DFT results

According to DFT (LDA), wz-ZnO with a cation-site Sr concentration of 25% (fully relaxed, one Zn36Sr12O48 SQS, uniform switching through the layered hexagonal (P6_3/mmc) structure) (remark: not checked against measurements) has a ferroelectric switching barrier of 144.4 meV per formula unit, a relative energy of the reversed state (initial state = 0, dopants not redistributed) of 10.4 meV per formula unit and a Psp (half the switching charge along c) of 74.2 μC/cm2.
At the DFT-PBEsol level, Ge-doped polar orthorhombic ZrO2 (Pca2₁) with Ge on 9.38% of cation sites (stress-free, one Zr29Ge3O64 SQS, most favourable unconstrained ferroelectric reversal path identified in a cell of 32 f.u.) (remark: not checked against measurements; the polar phase is strongly distorted; the path passes a structure below both polar states) shows a ferroelectric switching barrier of 2.5 meV per formula unit.
At the DFT (LDA) level, polar orthorhombic (Pca21) Hf0.5Zr0.5O2 with Ga on 6.25% of the cation sites and F on 3.12% of the anion sites (stress-free, one quasi-random Hf15Zr15Ga2O62F2 cell, lowest unconstrained path found for polarization reversal in 32 formula units) (remark: not checked against measurements) shows a ferroelectric switching barrier of 42.7 meV per formula unit.
According to r²SCAN+rVV10, polar orthorhombic (Pca21) ZrO2 with La on 12.5% of the cation sites and F on 6.25% of the anion sites (stress-free, one quasi-random Zr28La4O60F4 cell, lowest unconstrained path found for polarization reversal in 32 formula units) (remark: not checked against measurements) has a ferroelectric switching barrier of 39.6 meV per formula unit.
According to DFT-PBEsol, wurtzite GaN with Mg on 8.33% of the cation sites and Si on 8.33% of the cation sites (stress-free, one quasi-random Ga40Mg4Si4N48 cell, lowest unconstrained path found for polarization reversal in 48 formula units) (remark: not checked against measurements) has a ferroelectric switching barrier of 100.1 meV per formula unit.
According to DFT (LDA), wurtzite-type AlN with Y substituting 8.33% of the cations in c-axis-oriented columns (unstressed, Al44Y4N48 simulation cell, collective (uniform) polarization switching through a layered hexagonal intermediate structure) (remark: not checked against measurements) has a ferroelectric switching barrier of 242.9 meV per formula unit and a relative energy of the reversed state (initial state = 0, dopants not redistributed) of 0.0 meV per formula unit.
According to DFT (LDA), wurtzite AlN with Sc on 8.33% of the cation sites ((0001) film at +2% biaxial strain, one quasi-random Al44Sc4N48 cell, uniform polarization reversal through the layered hexagonal structure) (remark: not checked against measurements) has a ferroelectric switching barrier of 197.6 meV per formula unit and a relative energy of the reversed state (initial state = 0, dopants not redistributed) of 0.0 meV per formula unit.
According to r²SCAN+rVV10, wz-Al0.83Sc0.17N with a cation-site La concentration of 8.33% (fully relaxed, one Al36Sc8La4N48 SQS, uniform switching through the layered hexagonal (P6_3/mmc) structure) (remark: not checked against measurements) has a ferroelectric switching barrier of 209.7 meV per formula unit, a relative energy of the reversed state (initial state = 0, dopants not redistributed) of 6.8 meV per formula unit and a Psp (half the switching charge along c) of 116.2 μC/cm2.
At the DFT (r2SCAN) level, polar orthorhombic HfO2 (space group Pca2_1) with 6.25% of the cations replaced by Ca and 6.25% by Mo (fully relaxed, one Hf28Ca2Mo2O64 SQS, uniform shift-across (SA) switching path through Pbcm, O passing through the cation planes) (remark: not checked against measurements) shows a ferroelectric switching barrier of 157.6 meV per formula unit, a relative energy of the reversed state (initial state = 0, dopants not redistributed) of 3.0 meV per formula unit and a Psp (half the switching charge along c) of 69.9 μC/cm2.
According to DFT (r2SCAN), Ce-doped polar orthorhombic HfO2 (Pca2₁) with Ce on 6.25% of cation sites (biaxially strained (-3%) (111) film, single Hf30Ce2O64 SQS, coherent polarization reversal through the tetragonal structure) (remark: not checked against measurements) has a ferroelectric switching barrier of 40.5 meV per formula unit, a relative energy of the reversed state (initial state = 0, dopants not redistributed) of 12.1 meV per formula unit and a Psp (half the switching charge along c) of 54.8 μC/cm2.
According to DFT (r2SCAN), o-Hf0.5Zr0.5O2 (Pca2₁, polar) with 1.56% of O sites vacant and uncompensated ((001) thin film, in-plane biaxial strain -2%, one Hf16Zr16O63 quasirandom supercell, homogeneous ferroelectric switching along the Pbcm path in which O²⁻ penetrates the cation planes) (remark: not checked against measurements) has a ferroelectric switching barrier of 135.3 meV per formula unit, a relative energy of the reversed state (initial state = 0, dopants not redistributed) of 0.0 meV per formula unit and a Psp (half the switching charge along c) of 66.2 μC/cm2.
According to DFT-PBEsol, Ge-doped polar orthorhombic Hf0.5Zr0.5O2 (Pca2₁) with Ge on 6.25% of cation sites ((001) film, +2% biaxial strain, one Hf15Zr15Ge2O64 SQS, lowest-barrier unconstrained switching path found, 32 f.u.) (remark: not checked against measurements; the path passes a structure below both polar states; its saddle is one of uniform reversal) has a ferroelectric switching barrier of 0.3 meV per formula unit.
At the DFT-PBEsol level, ytterbium-doped HfO2 in the polar Pca2_1 phase, Yb on 12.5% of cation sites with compensating V_O on 3.12% of O sites (fully relaxed, one Hf28Yb4O62 SQS, uniform switching through the tetragonal P4_2/nmc structure) (remark: not checked against measurements) shows a ferroelectric switching barrier of 36.3 meV per formula unit, a relative energy of the reversed state (initial state = 0, dopants not redistributed) of 30.0 meV per formula unit and a Psp (half the switching charge along c) of 39.4 μC/cm2.
At the r²SCAN+rVV10 level, calcium-doped HfO2 in the polar Pca2_1 phase, Ca on 3.12% of cation sites with compensating V_O on 1.56% of O sites (biaxially strained (0%) (001) film, single Hf31CaO63 SQS, coherent polarization reversal through the tetragonal structure) (remark: not checked against measurements) shows a ferroelectric switching barrier of 69.0 meV per formula unit, a relative energy of the reversed state (initial state = 0, dopants not redistributed) of 17.2 meV per formula unit and a Psp (half the switching charge along c) of 49.5 μC/cm2.
At the HSE06 on r²SCAN+rVV10 geometries level, gadolinium-doped ZrO2 in the polar Pca2_1 phase, Gd on 6.25% of cation sites with compensating V_O on 1.56% of O sites (biaxially strained (0%) (111) film, single Zr30Gd2O63 SQS, coherent polarization reversal through the tetragonal structure) (remark: not checked against measurements) shows a ferroelectric switching barrier of 27.6 meV per formula unit.
According to HSE06 on r²SCAN+rVV10 geometries, wurtzite AlN with Mg on 25% of the cation sites and Ta on 12.5% of the cation sites ((0001) film at -2% biaxial strain, one quasi-random Al30Mg12Ta6N48 cell, lowest unconstrained path found for polarization reversal in 48 formula units) (remark: not checked against measurements) has a ferroelectric switching barrier of 60.2 meV per formula unit.
At the HSE06 on r²SCAN+rVV10 geometries level, wz-GaN with a cation-site Y concentration of 33.3% ((0001) film, -3% biaxial strain, Ga32Y16N48 SQS cell, homogeneous polarization switching via the h-BN-like structure) (remark: not checked against measurements) shows a ferroelectric switching barrier of 420.9 meV per formula unit.
According to r²SCAN+rVV10, polar orthorhombic (Pca21) HfO2 with La on 6.25% of the cation sites and Nb on 6.25% of the cation sites (stress-free, one quasi-random Hf28La2Nb2O64 cell, uniform polarization reversal with oxygen crossing the cation planes, through Pbcm) (remark: not checked against measurements) has a ferroelectric switching barrier of 146.6 meV per formula unit, a relative energy of the reversed state (initial state = 0, dopants not redistributed) of 2.3 meV per formula unit and a Psp (half the switching charge along c) of 68.0 μC/cm2.
At the DFT-PBEsol level, polar orthorhombic (Pca21) ZrO2 with Ga on 6.25% of the cation sites and F on 3.12% of the anion sites (stress-free, one quasi-random Zr30Ga2O62F2 cell, lowest unconstrained path found for polarization reversal in 32 formula units) (remark: not checked against measurements; its saddle is one of uniform reversal) shows a ferroelectric switching barrier of 33.3 meV per formula unit.
At the DFT-PBEsol level, Pca2₁ HfO2 with 3.12% Ta on cation sites and 1.56% N on anion sites (all stresses relaxed to zero, one SQS model Hf31TaO63N, homogeneous (not domain-wall) switching with polar and spacer layers swapped) (remark: not checked against measurements; another path to the same state is lower) shows a ferroelectric switching barrier of 87.6 meV per formula unit.
At the HSE06 on r²SCAN+rVV10 geometries level, wz-AlN with a cation-site Lu concentration of 16.7% ((0001) film, +1% biaxial strain, one Al40Lu8N48 SQS, lowest-barrier unconstrained switching path found, 48 f.u.) (remark: not checked against measurements) shows a ferroelectric switching barrier of 68.7 meV per formula unit.
According to DFT-PBEsol, polar orthorhombic ZrO2 (space group Pca2_1) with 12.5% of the cations replaced by Lu and 12.5% by Ta (all stresses relaxed to zero, one SQS model Zr24Lu4Ta4O64, homogeneous (not domain-wall) switching with polar and spacer layers swapped) (remark: not checked against measurements; another path to the same state is lower) has a ferroelectric switching barrier of 83.4 meV per formula unit.
At the DFT-PBEsol level, polar orthorhombic (Pca21) HfO2 with Ce on 25% of the cation sites (stress-free, one quasi-random Hf24Ce8O64 cell, lowest unconstrained path found for polarization reversal in 32 formula units) (remark: not checked against measurements) shows a ferroelectric switching barrier of 13.7 meV per formula unit.
According to HSE06 on r²SCAN+rVV10 geometries, wz-AlN with a cation-site In concentration of 8.33% ((0001) film, -1% biaxial strain, one Al44In4N48 SQS, lowest-barrier unconstrained switching path found, 48 f.u.) (remark: not checked against measurements) has a ferroelectric switching barrier of 93.2 meV per formula unit.
At the r²SCAN+rVV10 level, layer-doped Pca21 ZrO2 (Y cation fraction 6.25%, adjacent cation planes parallel to the ab plane filled in succession, charge compensated by vacancies on 1.56% of the O sublattice) (σ = 0, Zr30Y2O63 cell, lowest unconstrained +P → −P path found for 32 f.u.) (remark: not checked against measurements) shows a ferroelectric switching barrier of 15.2 meV per formula unit.
At the DFT (r2SCAN) level, wurtzite Al0.75Sc0.25N:Zn (18.8% of cation sites) with compensating N vacancies (6.25% of N sites) (fully relaxed, one Al27Sc12Zn9N45 SQS, uniform switching through the layered hexagonal (P6_3/mmc) structure) (remark: not checked against measurements) shows a ferroelectric switching barrier of 72.5 meV per formula unit and a relative energy of the reversed state (initial state = 0, dopants not redistributed) of -6.2 meV per formula unit.
According to DFT (r2SCAN), aluminum-doped ZrO2 in the polar Pca2_1 phase, Al on 6.25% of cation sites with compensating V_O on 1.56% of O sites ((001) thin film, in-plane biaxial strain -1%, one Zr30Al2O63 quasirandom supercell, homogeneous ferroelectric switching along the Pbcm path in which O²⁻ penetrates the cation planes) (remark: not checked against measurements) has a ferroelectric switching barrier of 133.5 meV per formula unit, a relative energy of the reversed state (initial state = 0, dopants not redistributed) of 16.4 meV per formula unit and a Psp (half the switching charge along c) of 73.7 μC/cm2.
At the r²SCAN+rVV10 level, the noncentrosymmetric orthorhombic Pca2₁ polymorph of HfO2 ((001) epitaxial film, +3% biaxial strain, polarization reversal of 32 formula units along the lowest path found without constraints) (remark: not checked against measurements; the path passes a structure below both polar states; its saddle is one of uniform reversal) shows a ferroelectric switching barrier of 10.3 meV per formula unit.
According to DFT (r2SCAN), polar orthorhombic HfO2 (space group Pca2_1) with 3.12% of the cations replaced by Gd and 3.12% by Nb (fully relaxed, one Hf30GdNbO64 SQS, uniform shift-across (SA) switching path through Pbcm, O passing through the cation planes) (remark: not checked against measurements) has a ferroelectric switching barrier of 174.5 meV per formula unit, a relative energy of the reversed state (initial state = 0, dopants not redistributed) of 0.7 meV per formula unit and a Psp (half the switching charge along c) of 69.2 μC/cm2.
According to DFT-PBEsol, polar orthorhombic HfO2 (space group Pca2_1) with 12.5% of the cations replaced by La and 6.25% by Mo (stress-free, one Hf26La4Mo2O64 SQS, most favourable unconstrained ferroelectric reversal path identified in a cell of 32 f.u.) (remark: not checked against measurements; the path passes a structure below both polar states) has a ferroelectric switching barrier of 15.2 meV per formula unit.
According to r²SCAN+rVV10, Ca/V co-substituted wurtzite AlN with cation-site fractions of 16.7% Ca and 8.33% V (stress-free, one Al36Ca8V4N48 SQS, most favourable unconstrained ferroelectric reversal path identified in a cell of 48 f.u.) (remark: not checked against measurements) has a ferroelectric switching barrier of 74.0 meV per formula unit.
According to r²SCAN+rVV10, wz-Ga0.75Sc0.25N with a cation-site Gd concentration of 8.33% (stress-free, one Ga32Sc12Gd4N48 SQS, most favourable unconstrained ferroelectric reversal path identified in a cell of 48 f.u.) (remark: not checked against measurements) has a ferroelectric switching barrier of 78.6 meV per formula unit.